DFT results

In-Ga-O in the amorphous phase (In:Ga at. ratio 1:2), Ga atom (bonded to 5 O at 1.82 to 2.00 Å), sample 5, generated by quenching, no defect introduced
functional: r²SCAN
remark: such values missed their lab check; a learned potential made the glass
⁷¹Ga C_Q: -7.9 MHz
EFG tensor asymmetry: 0.53

Ga2O3 in the amorphous phase, Ga atom (bonded to 4 O; 3.56 Å from the defect) at interstitial H (charge +1; as a hydroxyl; nearest metals Ga at 2.3 Å, Ga at 2.4 Å, Ga at 2.7 Å, Ga at 2.7 Å and Ga at 3.0 Å)
functional: LAK on r2SCAN geometries
remark: such values missed their lab check; a learned potential made the glass
⁷¹Ga C_Q: 21.6 MHz

non-crystalline In–Ga–Zn oxide with [In]:[Ga]:[Zn] = 1:4:1, Ga atom (bonded to 4 O; to 5 O without the defect; 2.79 Å from the defect) at interstitial H (charge -1; as a hydroxyl; nearest metals Ga at 2.2 Å, Ga at 2.7 Å, Ga at 2.7 Å, Ga at 2.8 Å and In at 3.0 Å)
functional: r²SCAN
remark: such values missed their lab check; a learned potential made the glass; metals trap two of the electrons, and in HSE06 such forms are almost never as stable as charge +1; includes a lasting rearrangement of the glass
⁷¹Ga C_Q: 27.9 MHz
EFG tensor asymmetry: 0.40

In-Ga-O in the amorphous phase (In:Ga at. ratio 1:5), Ga atom (neighbours O at 1.76, 1.82, 1.85 and 1.88 Å; nearest metal Ga at 3.05 Å; 2.88 Å from the defect) at an O vacancy (charge +2; the missing O was bonded to 2 Ga; nearest metals Ga at 2.7 Å, Ga at 2.7 Å, Ga at 2.9 Å, Ga at 2.9 Å and Ga at 3.4 Å)
functional: r²SCAN
remark: such values missed their lab check; a learned potential made the glass; includes a lasting rearrangement of the glass; the sign means little, as η is near 1
⁷¹Ga C_Q: -17.7 MHz
EFG tensor asymmetry: 0.99

Ga-Zn-O in the amorphous phase (Ga:Zn at. ratio 2:1), Ga atom (bonded to 4 O at 1.83 to 1.88 Å), sample 5, generated by quenching, no defect introduced
functional: r²SCAN
remark: such values missed their lab check; a learned potential made the glass
⁷¹Ga C_Q: 9.8 MHz
EFG tensor asymmetry: 0.76

non-crystalline In–Ga–Zn oxide with [In]:[Ga]:[Zn] = 2:3:1, Ga atom (bonded to 4 O; 2.80 Å from the defect) at interstitial H (charge -1; as H on metal; nearest metals Ga at 1.7 Å, In at 2.2 Å, Ga at 2.8 Å, Zn at 2.9 Å and In at 3.0 Å)
functional: LAK on r2SCAN geometries
remark: such values missed their lab check; a learned potential made the glass; usually not the lowest form at this charge; includes a lasting rearrangement of the glass
⁷¹Ga C_Q: 13.0 MHz

amorphous Ga-Zn oxide (Ga:Zn = 5:1), Ga atom (bonded to 4 O; 3.10 Å from the defect) at interstitial H (charge +1; as a hydroxyl; nearest metals Ga at 2.3 Å, Ga at 2.8 Å, Ga at 2.9 Å, Zn at 2.9 Å and Ga at 3.1 Å)
functional: HSE06 on r2SCAN geometries
remark: such values missed their lab check; a learned potential made the glass; the sign means little, as η is near 1
⁷¹Ga C_Q: -16.4 MHz

Ga-Zn-O in the amorphous phase (Ga:Zn at. ratio 1:1), Ga atom (bonded to 4 O at 1.79 to 1.88 Å), sample 5, generated by quenching, no defect introduced
functional: HSE06 on r2SCAN geometries
remark: such values missed their lab check; a learned potential made the glass
⁷¹Ga C_Q: -20.2 MHz

In-Ga-O in the amorphous phase (In:Ga at. ratio 1:1), Ga atom (bonded to 5 O; 3.78 Å from the defect) at interstitial H (charge -1; as a hydroxyl; nearest metals Ga at 2.4 Å, In at 2.7 Å, In at 2.8 Å, Ga at 3.0 Å and Ga at 3.1 Å)
functional: r²SCAN
remark: such values missed their lab check; a learned potential made the glass; it may ionize in a larger cell; metals trap two of the electrons, and in HSE06 such forms are almost never as stable as charge +1
⁷¹Ga C_Q: -11.6 MHz
EFG tensor asymmetry: 0.51

non-crystalline In–Ga–Zn oxide with [In]:[Ga]:[Zn] = 1:2:1, Ga atom (bonded to 4 O at 1.82 to 1.88 Å) (the lower in coupling of 2 such), sample 7, generated by quenching, no defect introduced
functional: r²SCAN
remark: such values missed their lab check; a learned potential made the glass
⁷¹Ga C_Q: -20.8 MHz
EFG tensor asymmetry: 0.75

In-Ga-O in the amorphous phase (In:Ga at. ratio 3:1), Ga atom (bonded to 4 O; 3.38 Å from the defect) at interstitial H (charge -1; as H on metal; nearest metals Ga at 1.6 Å, Ga at 2.9 Å, In at 2.9 Å, In at 3.0 Å and Ga at 3.2 Å)
functional: HSE06 on r2SCAN geometries
remark: such values missed their lab check; a learned potential made the glass; usually not the lowest form at this charge
⁷¹Ga C_Q: 25.6 MHz

non-crystalline In–Ga–Zn oxide with [In]:[Ga]:[Zn] = 3:1:1, Ga atom (bonded to 4 O; 3.31 Å from the defect) at an O vacancy holding two H (charge +2; as one H on metal and a hydroxyl; the missing O was bonded to 2 In and 1 Ga; nearest metals Ga at 1.7 Å, In at 2.3 Å, In at 2.9 Å, In at 3.3 Å and Zn at 3.4 Å)
functional: HSE06 on r2SCAN geometries
remark: such values missed their lab check; a learned potential made the glass; includes a lasting rearrangement of the glass
⁷¹Ga C_Q: -17.2 MHz